Calculated properties

According to r²SCAN+rVV10, the reaction P=O + NH3 → P(NH2)-OH of one molecule with one P=O bond in phosphorus-doped oxide (PSG) with 1 P per 8 Si (Si32P4O74 cell) (at one 1.46 Å bond picked as typical, with the attacked P bonded to O at 1.46, O at 1.55, O at 1.57 and O at 1.58 Å, and the double bond's O to 1 P, in the product) (remark: the glass is a bond-switching model) has an attacked-P Bader charge of 3.72 e, a double-bond O Bader charge of -1.43 e, a Bader charge on the N atom of the molecule of -1.56 e and a net atomic charge of the transferred H from Bader analysis of 0.65 e.